| Formula | Space group | System | Functional | Result | experiment |
|---|---|---|---|---|---|
| trigonal PbZnSSe | #156 | - | DFT (PBE) | lattice parameter a 4.132 Å; c-axis lattice parameter 23.60 Å; ρ 5.476 g/cm3; ⟨dNN⟩ 2.571 Å; minimum distance from S to its nearest neighbors 2.439 Å; first-shell S bond distance (max.) 3.123 Å | - |
| hexagonal Mn3CrGeO7 | #173 | - | PBE+U | lattice parameter a 8.093 Å; c-axis lattice parameter 5.055 Å | - |
| tetragonal YCoGa5 | #123 | - | DFT (PBE) | lattice parameter a 4.229 Å; c-axis lattice parameter 6.834 Å; ρ 6.747 g/cm3; ⟨dNN⟩ 2.623 Å; minimum distance from Co to its nearest neighbors 2.476 Å; first-shell Co bond distance (max.) 2.476 Å | a = 4.218, c = 6.805 Å (HoCoGa5 type) |
| pyrochlore bismuth stannate | #227 | at 4.5 GPa | DFT (PBEsol) | lattice parameter a 10.54 Å; ρ 8.707 g/cm3; ⟨dNN⟩ 2.119 Å; minimum distance from O to its nearest neighbors 2.058 Å; first-shell O bond distance (max.) 2.282 Å; (V − V0)/V0 -2.497 % | - |
| trigonal Ga2InB3P6 | #156 | - | rev-vdW-DF2 | lattice parameter a 3.330 Å; c-axis lattice parameter 20.91 Å; ρ 3.907 g/cm3; ⟨dNN⟩ 2.196 Å | - |
| MoPBr | P-6m2 | - | PBE+D3(BJ) | lattice parameter a 3.189 Å; c-axis lattice parameter 12.16 Å; ρ 6.415 g/cm3; ⟨dNN⟩ 2.534 Å; minimum distance from Mo to its nearest neighbors 2.437 Å; first-shell Mo bond distance (max.) 2.630 Å | - |
| monoclinic In3Al3P2As4 | #8 | -0.8% biaxial strain in the (010) plane | DFT (PBEsol) | lattice parameter a 13.53 Å; lattice parameter b 4.127 Å; c-axis lattice parameter 11.53 Å; ρ 4.490 g/cm3; ⟨dNN⟩ 2.464 Å; minimum distance from As to its nearest neighbors 2.433 Å | - |
| orthorhombic NiCo3Si8 | #65 | -0.8% biaxial strain in the (010) plane | DFT (PBE) | lattice parameter a 7.523 Å; lattice parameter b 10.86 Å; c-axis lattice parameter 3.766 Å; ρ 4.969 g/cm3; ⟨dNN⟩ 2.309 Å; minimum distance from Co to its nearest neighbors 2.301 Å | - |
| orthorhombic PtNiGe2 | #26 | -2% uniaxial strain along [001] | DFT (PBE) | lattice parameter a 3.639 Å; lattice parameter b 6.121 Å; c-axis lattice parameter 5.472 Å; ρ 10.87 g/cm3; ⟨dNN⟩ 2.421 Å; minimum distance from Pt to its nearest neighbors 2.465 Å | - |
| orthorhombic ZrMoO6 | #25 | -1% biaxial strain in the (100) plane | DFT (PBEsol) | lattice parameter a 3.870 Å; lattice parameter b 7.691 Å; c-axis lattice parameter 4.081 Å; ρ 3.871 g/cm3; ⟨dNN⟩ 1.888 Å; minimum distance from Mo to its nearest neighbors 1.728 Å | - |
| HgZnSSe | R3m | - | DFT (PBEsol) | lattice parameter a 4.033 Å; c-axis lattice parameter 20.28 Å; ρ 6.575 g/cm3; ⟨dNN⟩ 2.442 Å; minimum distance from Se to its nearest neighbors 2.433 Å; first-shell Se bond distance (max.) 2.613 Å | - |
| rhombohedral Ta6Co6Ni | #166 | - | DFT (PBE) | lattice parameter a 4.878 Å; c-axis lattice parameter 26.00 Å | - |
| orthorhombic ordered MoGe0.5Si1.5 | #38 | -0.8% uniaxial strain along [100] | r2SCAN meta-GGA | lattice parameter a 4.535 Å; lattice parameter b 4.579 Å; c-axis lattice parameter 7.924 Å; ρ 7.039 g/cm3; ⟨dNN⟩ 2.597 Å; minimum distance from Mo to its nearest neighbors 2.601 Å | - |
| rhombohedral ordered Mg0.75Zn0.25O | #166 | - | DFT (PBE) | lattice parameter a 3.025 Å; c-axis lattice parameter 29.57 Å; ρ 4.301 g/cm3; ⟨dNN⟩ 2.129 Å; d_min(Zn–any atom) 2.165 Å | - |
| 1T-nickel ditelluride | - | - | rev-vdW-DF2 | lattice parameter a 3.863 Å; c-axis lattice parameter 5.256 Å; ρ 7.672 g/cm3; ⟨dNN⟩ 2.591 Å | a = 3.85 Å (hP3), density = 7.73 g/cm³ (melonite, calculated from X-ray cell) |
| orthorhombic EuCu2Zn3 | #62 | - | PBE+U | lattice parameter a 12.92 Å; lattice parameter b 5.159 Å; c-axis lattice parameter 6.548 Å | - |